DFT results

Within transition-state theory on HSE06-D3(BJ)//r²SCAN+rVV10 with a ωB97M-V cluster correction, the etch step (*O)3SiCl + H2O(g) → (*O)2SiCl(OH) + *OH (H2O breaking the Si-O back bond) on α-cristobalite SiO2(101) with 4.9 single silanols per nm² (1.63 nm² cell) (remark: r2SCAN+rVV10 missed its lab check on barriers; a higher saddle may lie on the way) is found to have a log10 of the forward rate per vacant site (s⁻¹) from the gas at a reactant partial pressure of 1 Torr and 25 °C of -17.8, a log10 of the forward rate per vacant site (s⁻¹) from the gas at a reactant partial pressure of 1 Torr and 250 °C of -9.3, a log10 of the forward rate per vacant site (s⁻¹) from the gas at a reactant partial pressure of 1 Torr and 600 °C of -4.7, a log10 of the rate constant in s⁻¹ for passage from the adsorbed state through the TS at 25 °C of -16.9, a log10 of the rate constant in s⁻¹ for passage from the adsorbed state through the TS at 250 °C of -4.5 and a log10 of the rate constant in s⁻¹ for passage from the adsorbed state through the TS at 600 °C of 2.0.
The Sn(Ga) defect in CuAu-I GaAlAs2 (ordered alloy, chemical potentials referenced to the elemental phases) was studied in rev-vdW-DF2 with HSE06 band edges (remark: not checked against measurements), where its energy of defect formation with the Fermi level at the gap centre equals 0.98 eV and its stable charge state q at midgap E_F equals 1 e.
the splitting of a free CHF3 molecule into neutral CF3 and H fragments was studied in r²SCAN-D4//ωB97X-D3(BJ) (remark: not checked against measurements), where its ΔE_diss(0 K) equals 4.26 eV.
Within HSE06 ΔSCF on r²SCAN geometries, an In atom (neighbours O at 2.09, 2.16, 2.19 and 2.27 Å; H at 1.79 Å; nearest metal Ga at 2.99 Å; 1.79 Å from the defect) at an O vacancy holding two H (charge 0; as two H on metals; the missing O was bonded to 2 In, 1 Ga and 1 Zn; nearest metals In at 2.0 Å, Ga at 2.3 Å, In at 2.5 Å, Zn at 2.5 Å and Zn at 3.4 Å) in a-InGaZnO4 at a low density of 4.75 g/cm³ (remark: not checked against measurements; a learned potential made the glass) is found to have an In 3d core-level shift (CLS) from the mean In binding energy in the pristine film of 0.23 eV.
wet-chemical oxidation by aqueous HO2⁻ of the Ge-H bond in GeH3-H (single-step oxidation in 1 M etchant, 3 extra water molecules treated explicitly) was studied in ωB97M-V/SMD//B3LYP-D4 (remark: this method missed its lab check; probably too high, as this functional overestimates saddles with a long O-O bond; ωB97M-V's barriers for Ge and SiGe are far above those from measured etch rates), where its ΔE‡_elec(gas) contribution to ΔG‡ (25 °C) equals 88.1 kJ/mol, its implicit solvation contribution to the free energy barrier at 25 °C equals 17.6 kJ/mol, its vibrational zero-point term in the activation Gibbs energy at T = 25 °C equals -3.7 kJ/mol, its thermal enthalpy correction to ΔG‡ (excluding ZPE) at 25 °C equals 1.7 kJ/mol and its entropy correction (-TΔS) to the Gibbs activation energy at 25 °C equals 35.7 kJ/mol.
an isolated pair of neutral Ne and Ir atoms (lowest electronic state found) was studied in scalar-relativistic r²SCAN, where its E_HOMO at R = 1.2 Å equals -3.59 eV, its E_HOMO at R = 1.3 Å equals -4.16 eV, its E_HOMO at R = 1.4 Å equals -4.62 eV, its E_HOMO at R = 1.5 Å equals -4.82 eV, its E_HOMO at R = 1.6 Å equals -5.03 eV and its E_HOMO at R = 1.8 Å equals -4.98 eV.
Within ωB97X-D3(BJ), gaseous Ir(acac)(CO)2⁻ (doublet, anion of: (acetylacetonato)dicarbonyliridium) is found to have a centre-to-ligand Ir–O distance of 2.019 angstrom, a centre-to-ligand Ir–C distance of 1.835 angstrom, a C-Ir-C bond angle of 91 degrees, a narrowest C–Ir–O angle of 89 degrees, a widest angle at iridium between Ir–C and Ir–O bonds of 180 degrees and an O-Ir-O bond angle of 90 degrees.
Within ωB97X-D3(BJ), gaseous Mo(EtCp)2H⁻ (singlet, anion of: bis(ethylcyclopentadienyl)hydridomolybdenum) is found to have a length of the shortest bond between central Mo and ligand C of 2.220 angstrom, a longest Mo–C distance from the central atom to a ligand of 2.302 angstrom, a centre-to-ligand Mo–H distance of 1.718 angstrom, a EtCp-Mo-EtCp angle of 155 degrees and a EtCp-Mo-H angle of 102 degrees.
Within RPBE on r²SCAN+rVV10 geometries, single Ru atom on freestanding pristine monolayer HfS2 in the 1T phase (remark: not checked against measurements; assumes that the spin changes freely) is found to have an activation energy for penetration of the sheet from the site where it lands of 2.28 eV.
Within transition-state theory on optB88-vdW//r²SCAN+rVV10, the reaction SiMe2(NMe2)2 → SiMe2(NMe2)* + NMe2* (SiMe2(NMe2)2 = bis(dimethylamino)dimethylsilane) on pristine Ru(0001) (cell footprint 1.01 nm², gas pressure set to 10 Pa) (remark: r2SCAN+rVV10 missed its lab check on sticking probabilities; with estimated vibrations) is found to have a log k (base 10, k in s⁻¹) for the surface reaction from the adsorbed state at 250 °C of 5.8.
the gas-phase dissociative electron attachment e⁻ + Ru(chd)(CO)2 → Ru(chd)(CO)⁻ + CO (chd: 1,3-cyclohexadiene) was studied in ωB97M-V//ωB97X-D3(BJ) (remark: not checked against measurements), where its thermodynamic threshold (T = 0 K) equals 1.04 eV.
Ca in place of Al at the 180° domain wall on (11-20) in wurtzite AlN (the armchair inversion boundary, charge -1, one defect per 107 Å² of wall) was studied in HSE06 on r²SCAN+rVV10 geometries (remark: not checked against measurements; uncorrected for its images' field, which can attract the wall), where its defect–domain-wall binding energy (positive = attractive) equals 0.042 eV and its absolute difference in defect energy between the two domains equals 0.000 eV.